Calculated properties

ZnSiO3 in R32 / rigid-ion Morse (force field) / stiffness matrix element C44: 44.20 GPa / Poisson's ratio (Voigt–Reuss–Hill average): 0.349 / polycrystalline P-wave velocity: 7.784 km s⁻¹ / isotropic aggregate VS: 3.747 km s⁻¹ / ΘD (elastic): 603.9 K